First-principles data

HSE06 hybrid DFT run on SrCaSb2O2Se3 in Cm finished: 50th-percentile optical transition energy = 3.220 eV